[PBEsol] WPd3Cu2 (P4/mmm): N(E) within ~0.2 eV of E_F = 0.571 states/eV per atom, shear modulus (VRH average) = 81.68 GPa, Young's modulus E in the Hill approximation = 217.0 GPa, second-order elastic constant C11 = 337.9 GPa, second-order elastic constant C12 = 123.6 GPa, second-order elastic constant C13 = 185.1 GPa
[r²SCAN+SOC] orthorhombic Ir2Rh (Immm, orthorhombic), (0 0 1) surface, 12.1 Å film: N(E) within ~0.2 eV of E_F = 1.270 states/eV per atom
[LDA] nickel monosilicide (NiSi), (001) surface slab, about 11 Å thick: N(E) within ~0.2 eV of E_F = 0.369 states/eV per atom
[r²SCAN] hexagonal Au2Bi3 (P6_3/mmc, hexagonal), (0001) surface, 13.3 Å film (remark: doubtful): N(E) within ~0.2 eV of E_F = 0.587 states/eV per atom
[LDA] Y5RuIr4 (P4/mmm) (remark: doubtful): N(E) within ~0.2 eV of E_F = 0.502 states/eV per atom
[r²SCAN+D3(BJ)] hexagonal Ca2Mg3Ir (P6_3/mmc, hexagonal), (10-10) surface, 10.2 Å film: N(E) within ~0.2 eV of E_F = 0.642 states/eV per atom
[rVV10] CaBi, (10-10) surface slab, about 13 Å thick (remark: doubtful): N(E) within ~0.2 eV of E_F = 0.310 states/eV per atom
[PBEsol] orthorhombic V4NiGa (Cmmm, orthorhombic), (1 0 0) surface, 3.9 Å film: N(E) within ~0.2 eV of E_F = 1.304 states/eV per atom
[PBEsol] tetragonal PtCu6 (I4/mmm, tetragonal), (0 0 1) surface, 11.4 Å film: N(E) within ~0.2 eV of E_F = 0.351 states/eV per atom
[vdW-DF2] cubic CoNiZn2 (Fm-3m, cubic), (1 1 0) surface, 6.0 Å film: N(E) within ~0.2 eV of E_F = 1.014 states/eV per atom, electron spin polarization in an energy window around E_F = -58.47 %, maximum atom-resolved spin moment = 0.888 μB
[r²SCAN] tetragonal Ag9Cu (P4/m, tetragonal), (1 0 1) surface, 13.5 Å film (remark: doubtful: the k-mesh, or the interpolation on it, may be too coarse): N(E) within ~0.2 eV of E_F = 0.284 states/eV per atom
[HSE06] tetragonal AgAl (P4/nmm, tetragonal), (1 0 0) surface, 7.1 Å film (remark: doubtful): N(E) within ~0.2 eV of E_F = 0.303 states/eV per atom